Calculated properties

formula	space group	case	functional	calculated band gap [eV]
TaAs2	I4/mmm	-	SCAN	0.00
C5 Si3	P-43m, cubic	biaxial ε_∥ = -0.75%, (001) plane	HSE06@PBE	2.22
Ag5 V4	I4/mmm, tetragonal	-	LDA (VWN)	0.00
Cu4In3AlO8	C2/m	+1.5% biaxial strain in the (001) plane	vdW-DF-cx	0.46